Calculated properties

Formula	Space group	System	Theory	Remark	Result
YCo2B2	I4/mmm	(111) top surface, current in that plane and perpendicular to [1-10], single crystal with fully diffuse surfaces	r2SCAN + a Boltzmann size-effect model	not checked against measurements; its bulk resistivity comes from a calculation that missed its lab check	ρ(295 K) of a square wire, w = h = 5 nm 29.9 μΩ cm; ρ(295 K) of a square wire, w = h = 10 nm 20.0 μΩ cm; ρ(295 K) of a square wire, w = h = 20 nm 14.8 μΩ cm
rhodium silicide	Pnma, no. 62	(001) single crystal, in-plane transport perpendicular to [010], fully diffuse surface scattering (p = 0)	r2SCAN + a Boltzmann size-effect model	not checked against measurements; its bulk resistivity comes from a calculation that missed its lab check	ρ(295 K) of a square wire, w = h = 5 nm 605 μΩ cm; ρ(295 K) of a square wire, w = h = 10 nm 416 μΩ cm; ρ(295 K) of a square wire, w = h = 20 nm 325 μΩ cm
SrAg2Ge2	I4/mmm, no. 139	Fuchs–Sondheimer p = 0, no grain-boundary scattering, averaged over orientations	r2SCAN + a Boltzmann size-effect model	not checked against measurements; its bulk resistivity comes from a calculation that missed its lab check	ρ(295 K) of a square wire, w = h = 5 nm 46.0 μΩ cm; ρ(295 K) of a square wire, w = h = 10 nm 29.6 μΩ cm; ρ(295 K) of a square wire, w = h = 20 nm 21.2 μΩ cm; ρ(295 K) of a square wire, w = h = 50 nm 16.3 μΩ cm
β-MgPd3	Pm-3m, no. 221	(111) single crystal, in-plane transport perpendicular to [10-1], fully diffuse surface scattering (p = 0)	r2SCAN + a Boltzmann size-effect model	not checked against measurements; its bulk resistivity comes from a calculation that missed its lab check	ρ(295 K) of a square wire, w = h = 5 nm 28.2 μΩ cm; ρ(295 K) of a square wire, w = h = 10 nm 18.6 μΩ cm; ρ(295 K) of a square wire, w = h = 20 nm 13.5 μΩ cm